Simulation summary

According to DFT-r2SCAN, SrCa2V2O8 (R-3) (calculated at 300 K) has a percentage ratio of third-order to harmonic forces under classical thermal sampling of 15, a percentage contribution of four-phonon processes to the scattering of heat-carrying phonons of 28 and a percentage contribution of tunneling to thermal conductivity of 32.
According to HSE06 + SOC, holes in the valence band of ordered Mg0.5Zn0.5Te (Pmn2_1) has a peak thermoelectric power factor per relaxation time at room temperature of 6.6 ×10¹⁰ W/(m K² s), a peak thermoelectric power factor per relaxation time at 600 K of 19 ×10¹⁰ W/(m K² s) and a peak thermoelectric power factor per relaxation time at 900 K of 32 ×10¹⁰ W/(m K² s).
At the DFT-r2SCAN level, LaOSe (Cmce) (calculated at 300 K) shows a median group velocity vg of the heat carriers in the most thermally resistive direction of 1.9 km s⁻¹ and a median phonon scattering time for heat-carrying modes in the direction of poorest heat conduction of 15 ps.
At the DFT-r2SCAN level, Sr2MgPtO6 (R-3) shows a minimum Pt–O interatomic distance of 1.94 Å, a minimum Mg–O interatomic distance of 2.03 Å and a minimum Sr–O interatomic distance of 2.57 Å.
At the r²SCAN+U level, Ca3Mn2Ge3O12 (I41/a) (at 600 K) shows a frequency at 50% cumulative lattice thermal conductivity for 100 nm grains of 64 cm^-1 and a frequency at 90% cumulative lattice thermal conductivity for 100 nm grains of 225 cm^-1.
At the DFT-r2SCAN level, Zr3NiO (Cmcm) (calculated at 600 K) (remark: metallic, and in good metals electrons carry most of the heat; by r2SCAN, their part is 11 W/(m K) at 300 K; the lattice part leaves out scattering by electrons, so may be too high) shows a phonon thermal conductivity (κph) of 3.7 W/(m K), a lattice contribution to thermal conductivity in the isotopically pure limit of 3.7 W/(m K), a lattice thermal conductivity at a crystallite size of 100 nm of 2.8 W/(m K), a lattice component of thermal diffusivity of 1.4 mm²/s, a volumetric heat capacity at constant volume of 2.52 MJ/(m³ K) and an anharmonic linewidth/frequency (heat-capacity-weighted, %) of 3.8.
At the HSE06 + SOC level, electron carriers in BiInO3 (R3c) shows a Seebeck coefficient (1e+18 cm⁻³ doping, 900 K) of -757 μV/K, a Seebeck coefficient (1e+19 cm⁻³ doping, 900 K) of -559 μV/K, a Seebeck coefficient (1e+20 cm⁻³ doping, 900 K) of -361 μV/K and a Seebeck coefficient (1e+21 cm⁻³ doping, 900 K) of -167 μV/K.
According to DFT-r2SCAN, Ca4O3F2 (C2/m) has a root-mean-square displacement of Ca along one axis at 298 K of 0.078 Å, a root-mean-square displacement of O along one axis at 298 K of 0.082 Å and a root-mean-square displacement of F along one axis at 298 K of 0.093 Å.
At the DFT-r2SCAN level, NaSrP3O9 (P-1) (calculated at 300 K) shows a frequency at 50% cumulative lattice thermal conductivity for 100 nm grains of 61 cm^-1 and a frequency at 90% cumulative lattice thermal conductivity for 100 nm grains of 535 cm^-1.
At the r²SCAN+rVV10 level, SnTe2 (P-3m1) shows a DOS at EF with SOC of 0.37 per eV per atom.
At the DFT-r2SCAN level, La3Y13O24 (P1) (remark: signs depend on the cell's orientation) shows an ionic contribution to the clamped EO tensor element r32 of 0.21 pm/V, an ionic contribution to the clamped EO tensor element r13 of -0.20 pm/V, an ionic contribution to the clamped EO tensor element r21 of 0.11 pm/V, an ionic contribution to the clamped EO tensor element r62 of 0.10 pm/V, an ionic contribution to the clamped EO tensor element r31 of 0.14 pm/V and an ionic contribution to the clamped EO tensor element r11 of -0.06 pm/V.
At the HSE06 + SOC level, omeiite (OsAs2) (Pnnm) shows an undoped conductivity σ divided by scattering time τ at 600 K of 0.00010 ×10¹⁸ per Ω m s and an undoped conductivity σ divided by scattering time τ at 900 K of 0.0098 ×10¹⁸ per Ω m s.
According to DFT-HSE06, Ba(SCN)Cl (P2_1/m) has an optical permittivity ε_opt of 3.16, an index of refraction (n) of 1.78, a birefringence of 0.291, a reflectivity below the band gap of 0.078 and an electronic polarizability volume of 11.8 Å³ per formula unit.
At the r²SCAN+rVV10 level, Zn(H2PO2)2 (Pmma) shows a hull distance of 47 meV atom⁻¹, a cohesive energy (E_coh) of 3.91 eV per atom and a D_calc of 2.63 g/cm3.
According to DFT-r2SCAN, ordered In0.25Al0.75As (P-43m) has a phonon cut-off frequency ν_max of 382 cm^-1, a highest LO phonon frequency at Γ of 382 cm^-1, an average phonon frequency of 215 cm^-1, a first-moment Debye temperature of 412 K, a width of the widest forbidden frequency range between phonon bands of 71 cm^-1 and an E_ZPE of 39.9 meV atom⁻¹.
At the r²SCAN + SOC level, holes in the valence band of Nd2HgO4 (C2/m) shows a Seebeck coefficient (1e+18 cm⁻³ doping, 600 K) of 798 μV/K, a Seebeck coefficient (1e+19 cm⁻³ doping, 600 K) of 599 μV/K, a Seebeck coefficient (1e+20 cm⁻³ doping, 600 K) of 401 μV/K and a Seebeck coefficient (1e+21 cm⁻³ doping, 600 K) of 200 μV/K.
According to HSE06 + SOC, holes in the valence band of keatite (SiO2) (remark: The holes are so heavy that they may hop rather than move in bands, which the calculation assumes) has a Seebeck coefficient (1e+18 cm⁻³ doping, 300 K) of 762 μV/K, a Seebeck coefficient (1e+19 cm⁻³ doping, 300 K) of 564 μV/K, a Seebeck coefficient (1e+20 cm⁻³ doping, 300 K) of 366 μV/K and a Seebeck coefficient (1e+21 cm⁻³ doping, 300 K) of 165 μV/K.
According to r²SCAN+rVV10, ScAgPo2 (P-3m1) (remark: without LO-TO splitting) has a top zone-centre optical mode of 213 cm^-1.
At the r²SCAN + SOC level, AgMgInSe3 (Cm) (remark: The undoped crystal's own electrons and holes change the coefficient by 10 μV/K or more up to 10¹⁸ per cm³ at 600 K and up to 10¹⁹ at 900 K, and the second set's often at heavier doping and lower temperature too. Those values hang on the gap, and on giving electrons and holes the same relaxation time. r2SCAN usually makes a gap too narrow. HSE06 gives these bands a gap of 1.21 eV) shows an undoped conductivity σ divided by scattering time τ at 600 K of 0.0075 ×10¹⁸ per Ω m s and an undoped conductivity σ divided by scattering time τ at 900 K of 0.12 ×10¹⁸ per Ω m s.
According to r²SCAN+U and HSE06, RbV5S8 (Cm) (remark: signs depend on the cell's orientation) has a d31 of 1.4 pC/N, a d32 of -0.1 pC/N, a d33 of -0.5 pC/N, a d34 of -1.2 pC/N, a d35 of 2.5 pC/N and a d36 of 2.9 pC/N.
According to HSE06 + SOC, electron carriers in Sr3Ga2O6 (I4/mmm) has a peak thermoelectric power factor per relaxation time at room temperature of 3.0 ×10¹⁰ W/(m K² s), a peak thermoelectric power factor per relaxation time at 600 K of 8.6 ×10¹⁰ W/(m K² s) and a peak thermoelectric power factor per relaxation time at 900 K of 14 ×10¹⁰ W/(m K² s).
At the r²SCAN + SOC level, electron carriers in Ca3V2O8 (C2/m) shows a peak thermoelectric power factor per relaxation time at room temperature of 12 ×10¹⁰ W/(m K² s), a peak thermoelectric power factor per relaxation time at 600 K of 18 ×10¹⁰ W/(m K² s) and a peak thermoelectric power factor per relaxation time at 900 K of 19 ×10¹⁰ W/(m K² s).
At the DFT-r2SCAN level, HfZrC2 (P4/mmm) shows a DOS at EF with SOC of 0.13 per eV per atom and a cohesive energy including spin-orbit coupling of 7.75 eV per atom.
At the HSE06 + SOC level, electron carriers in wurtz-stannite Cu2MgSiS4 shows a maximum PF/τ at room temperature with a Seebeck coefficient of at least 100 μV/K in magnitude of 2.3 ×10¹⁰ W/(m K² s).